Computed values

Calculations on a single Ir adatom on 4H-SiC(0001), with one H on each top Si atom (including any reaction with the surface) with DFT (PBEsol) (remark: the same calculation in r2SCAN+rVV10 missed its lab check; it reacts with the surface, and a lower structure may well be missing) yield a −E_ads, relative to the free atom (positive for stable adsorption) of 5.92 eV.
Calculations on an Ir monomer on bare InP(110) (including any reaction with the surface) with HSE06+D3(BJ)//r2SCAN+rVV10 (remark: the same calculation in r2SCAN+rVV10 missed its lab check; an atom lies within the surface; it reacts with the surface, and a lower structure may well be missing) yield a −E_ads, relative to the free atom (positive for stable adsorption) of 4.87 eV.
With rev-vdW-DF2, we obtain for a single Ir adatom on α-cristobalite SiO2(101) with 2.4 OSiMe3 and 2.4 OH per nm² (unreacted with the surface) (remark: the same calculation in r2SCAN+rVV10 missed its lab check; may include a change of the surface itself; an atom lies within the surface; rests on an intact structure that is metastable against reacting with the surface) a −E_ads, relative to the free atom (positive for stable adsorption) of 1.96 eV.
Calculations on a single Zn adatom on Si(111), with one H on each top Si atom (unreacted with the surface) with r2SCAN+rVV10 (remark: this method missed its lab check) yield a −E_ads, relative to the free atom (positive for stable adsorption) of 0.10 eV.
Calculations on a single Fe adatom on bare monoclinic HfO2(-111) (unreacted with the surface) with DFT (PBEsol) (remark: the same calculation in r2SCAN+rVV10 missed its lab check; rests on an intact structure that is metastable against reacting with the surface) yield a −E_ads, relative to the free atom (positive for stable adsorption) of 2.11 eV.
With DFT (PBEsol), we obtain for a single Ta adatom on bare θ-TaN(0001), ending in Ta (unreacted with the surface) (remark: the same calculation in r2SCAN+rVV10 missed its lab check) a −E_ads, relative to the free atom (positive for stable adsorption) of 7.35 eV.
With r2SCAN+rVV10, we obtain for a single Co adatom on Ru(0001) (unreacted with the surface) (remark: this method missed its lab check) a −E_ads, relative to the free atom (positive for stable adsorption) of 4.03 eV.
With DFT (PBEsol), we obtain for an individual Ta adatom on the TiN(111) slab whose next-layer N sites are saturated with adsorbed NH (including any reaction with the surface) (remark: the same calculation in r2SCAN+rVV10 missed its lab check; it reacts with the surface, and a lower structure may well be missing; an idealized termination) a −E_ads, relative to the free atom (positive for stable adsorption) of 8.81 eV.
With HSE06+D3(BJ)//r2SCAN+rVV10, we obtain for a Co monomer on bare MgO(100) (unreacted with the surface) (remark: the same calculation in r2SCAN+rVV10 missed its lab check) a −E_ads, relative to the free atom (positive for stable adsorption) of 1.25 eV.
Calculations on an isolated Sb adatom on single-layer WSe2 (unreacted with the surface) with rev-vdW-DF2 (remark: the same calculation in r2SCAN+rVV10 missed its lab check) yield a −E_ads, relative to the free atom (positive for stable adsorption) of 0.30 eV.
Calculations on an isolated Ti adatom on Co(0001) (unreacted with the surface) with RPBE (remark: the same calculation in r2SCAN+rVV10 missed its lab check) yield a −E_ads, relative to the free atom (positive for stable adsorption) of 4.79 eV.
With HSE06+D3(BJ)//r2SCAN+rVV10, we obtain for a single Ni adatom on monolayer h-BN (unreacted with the surface) (remark: the same calculation in r2SCAN+rVV10 missed its lab check) a −E_ads, relative to the free atom (positive for stable adsorption) of 0.23 eV.
With r2SCAN+rVV10, we obtain for a single Au adatom on bare NiSi(010), in the setting Pnma, whose b is the shortest axis (including any reaction with the surface) (remark: this method missed its lab check; it reacts with the surface, and a lower structure may well be missing; the thin slab distorts; the surface is metastable, as it has a lower form) a −E_ads, relative to the free atom (positive for stable adsorption) of 4.08 eV.
Calculations on a single Ag adatom on Cu(100) (unreacted with the surface) with r2SCAN+rVV10 (remark: this method missed its lab check) yield a −E_ads, relative to the free atom (positive for stable adsorption) of 2.84 eV.
Calculations on a single Mo adatom on Mo(110), with half a layer of O in threefold hollows (2×1) (including any reaction with the surface) with r2SCAN+rVV10 (remark: this method missed its lab check; it reacts with the surface, and a lower structure may well be missing) yield a −E_ads, relative to the free atom (positive for stable adsorption) of 3.69 eV.
Calculations on an Ag monomer on bare ZrN(100) (unreacted with the surface) with DFT (PBEsol) (remark: the same calculation in r2SCAN+rVV10 missed its lab check) yield a −E_ads, relative to the free atom (positive for stable adsorption) of 1.94 eV.
Calculations on a single Au adatom on bare wurtzite ZnO(10-10) (unreacted with the surface) with DFT (PBEsol) (remark: the same calculation in r2SCAN+rVV10 missed its lab check) yield a −E_ads, relative to the free atom (positive for stable adsorption) of 1.53 eV.
Calculations on a single Mg atom adsorbed on graphene (unreacted with the surface) with rev-vdW-DF2 (remark: the same calculation in r2SCAN+rVV10 missed its lab check) yield a −E_ads, relative to the free atom (positive for stable adsorption) of 0.15 eV.